Calculated properties

zinc blende gallium arsenide, As on the Ga site adjacent to a H interstitial defect (As_Ga–H_i), charge -1, C3v symmetry, atom: the defect's H, with 1 As as neighbours by r²SCAN → largest wavenumber from the one-atom partial Hessian (rest of the lattice frozen) 1860 cm⁻¹, Einstein-oscillator wavenumber ν̃_E for one atom vibrating along its second-stiffest axis in an otherwise rigid lattice 784 cm⁻¹, ν̃_E (softest axis, all other atoms fixed) 783 cm⁻¹
Al(N(CH3)2)2 adsorbed on Al/Cu-terminated η2-CuAl(001) (axes b < c < a) by rev-vdW-DF2 (remark: this method missed its lab check) → formation energy referenced to solid Al and gas-phase CH4, NH3 and H2 0.90 eV
N on O's site with added F near the interface of amorphous SiO2 on amorphous InGaZnO4 (model 2), 1.5 Å into the amorphous InGaZnO4 from interface 1 by r²SCAN (remark: one site in one model; the glass itself may hold the carrier; the defect moves or rebonds away from this site; includes a wider rearrangement of the stack; an unsure charge correction; its depth differs with its charge; the same calculation in HSE06 missed its lab check) → (+4/+3) charge transition level above the VBM of amorphous InGaZnO4 0.90 eV, (+3/0) charge transition level above the VBM of amorphous InGaZnO4 1.09 eV
hydroxylated anatase TiO2(001), with 4.7 terminal OH per nm², reaction OH* + MeSO3H → O3SMe* + H2O (surface group's replacement), 1.28 nm² cell by ωB97M-V//r2SCAN+rVV10 (remark: not checked against measurements) → adsorption energy prior to reaction, negative for binding -0.95 eV, reaction energy from separated reactants to separated products -0.63 eV, ΔE_rxn from the separated reactants to the adsorbed products, prior to desorption -1.37 eV, E_des of the gaseous product 0.74 eV
clean AlN(000-1)-(2×2) with Al adatoms, reaction B(C2H5)3(g) → B(C2H5)2* + C2H5* (dissociative adsorption; B(C2H5)2 goes to the N rest atom and C2H5 to the Al adatom) at an adatom and the nearest rest atom (bare Al and bare N), surface supercell of 1.00 nm² by transition-state theory on ωB97M-V//r2SCAN+rVV10 (remark: r2SCAN+rVV10 missed its lab check on barriers) → log10(k/s⁻¹) from the adsorbed state at 1100 °C 11.5, log10(k/s⁻¹) from the adsorbed state at 1350 °C 11.8, log10(k/s⁻¹) from the adsorbed state at 1600 °C 12.0
interstitial F in the coincidence interface between Ta-terminated WC-type TaN(0001) and Si-terminated NiSi2(111), most stable interstitial site, one solute atom per 0.88 nm², matched at 7:12 surface cells, rotated by 10.9°, TaN strained by -1% and -1% by r²SCAN (remark: not checked against measurements; an idealized interface, with no sites tried inside the TaN) → interstitial segregation energy with respect to bulk NiSi2 (negative if segregation is exothermic) -1.90 eV
hydroxylated monoclinic HfO2(001) surface (7.6 bridging OH/nm²), C atom (in C5HF6O2; bonded to H and 2 C) of reacted hexafluoroacetylacetone (enol) (split into C5HF6O2 (on Hf) and H (on O)), surface concentration Γ = 0.95 nm⁻² by PBEsol ΔSCF on r2SCAN+rVV10 geometries (remark: not checked against measurements; other products may be lower) → C 1s core-level shift (CLS) referenced to C bonded to H and 2 C atoms in gas-phase hexafluoroacetylacetone (Hhfac) -1.98 eV
SiO2 on polar-face GaN, Si atom (bonded to 3 O at 1.60 to 1.72 Å and 1 N at 1.73 Å; 1.5 Å from the defect's centre; 1.0 Å into the amorphous SiO2 from the interface at the N face (000-1) of GaN) at an O vacancy (charge +2; 1.7 Å into the amorphous SiO2 from the interface at the N face (000-1) of GaN) in a stack by r2SCAN ΔSCF on HSE06 geometries (remark: atoms' shifts narrowly missed their lab check; one small model of the interface; atoms move off their sites; the frozen core made Si's shifts 12% too large in test molecules) → Si 2p XPS peak shift toward higher binding energy from the average position inside the amorphous SiO2 before the defect is introduced 1.33 eV